Simulation summary

We ran r2SCAN on wurtzite GaN with Be on 16.7% of the cation sites and Hf on 16.7% of the cation sites (stress-free, one quasi-random Ga32Be8Hf8N48 cell) (remark: not checked against measurements) and found that its lattice constant a is 3.207 Å and its lattice constant c is 5.087 Å.
When a (110) superlattice composed of the perovskites SrTiO3 and SrHfO3 ((m, n) = (1, 3) cation planes, stress σ = 0, SG P21, apc ≤ bpc) is calculated with r2SCAN+rVV10 (remark: not checked against measurements), the lattice constant a is 4.028 Å, the lattice constant b is 4.029 Å, the lattice constant c is 4.059 Å, the volume per formula unit is 65.88 Å³, the mean bond angle at the anions that join octahedra is 159.9 degrees and the largest deviation of a cell angle from 90° is 0.1 degrees.
We ran r2SCAN+rVV10 on layered hexagonal (held flat) AlN with Zn on 8.33% of the cation sites and Hf on 8.33% of the cation sites (clamped to the wurtzite phase's (0001) plane at -3% biaxial strain, one quasi-random Al40Zn4Hf4N48 cell) (remark: not checked against measurements) and found that its lattice constant a is 3.067 Å and its lattice constant c is 4.772 Å.
When perovskite GdScO3 ((111) film at -2% biaxial strain, space group P21/c, pseudocubic axes a ≤ b ≤ c) is calculated with r2SCAN+rVV10 (remark: not checked against measurements), the lattice constant a is 3.876 Å, the lattice constant b is 3.957 Å, the lattice constant c is 3.957 Å, the volume per formula unit is 60.60 Å³, the mean bond angle at the anions that join octahedra is 141.3 degrees and the largest deviation of a cell angle from 90° is 2.5 degrees.
When zinc blende AlN with Be on 8.33% of the cation sites and Sn on 8.33% of the cation sites (stress-free, one quasi-random Al40Be4Sn4N48 cell) is calculated with LDA (remark: not checked against measurements), the lattice constant a is 4.358 Å.
We ran r2SCAN on TaSi2 (space group P6222) (C40 structure) and found that its lattice constant a is 4.777 Å and its lattice constant c is 6.555 Å. Experiment gives it a = 4.77, c = 6.55 Å (C40).
When TiO2 in the rutile structure with Al on 2 of the Ti sites and 1 O site left vacant in 8 formula units ((110) film with 50% of its lattice mismatch to MoO2 taken up as strain, most stable arrangement identified, monoclinic Cm, axes as in ideal rutile, taking a ≤ b) is calculated with r2SCAN+rVV10 (remark: not checked against measurements; the film keeps a shear from its dopants' order), the lattice constant a is 4.626 Å, the lattice constant b is 4.626 Å and the lattice constant c is 2.868 Å.
We ran r2SCAN+rVV10 on a rutile cell of 16 TiO2 formula units in which 1 Nd and 1 Ta occupy Ti sites (most stable configuration found, cell and ions fully relaxed, Cm symmetry, ideal rutile axes (a ≤ b)) (remark: not checked against measurements; the rutile cell is partly reconstructed; the rutile cell can't hold a distortion that may lower it) and found that its lattice constant a is 4.627 Å, its lattice constant b is 4.627 Å, its lattice constant c is 3.014 Å, its volume per formula unit is 32.26 Å³ and its largest deviation of a cell angle from 90° is 0.5 degrees.